| Crystal | Space group | Case | Theory | ⁶⁷Zn quadrupolar coupling constant C_Q [MHz] | net unpaired spin inside the atomic Voronoi polyhedron [electrons] |
|---|---|---|---|---|---|
| wurtzite zinc oxide | No. 186 | Na–Na defect pair (Na_Zn–Na_Zn), charge -1, spin 1/2, about Cs symmetry, nucleus: Zn with 4 O at 1.94 to 1.98 Å, 1.98 Å from the atom with the most spin, mean of 2 alike | DD-PBE0 on HSE06 geometries | 16.7 | 0.006 |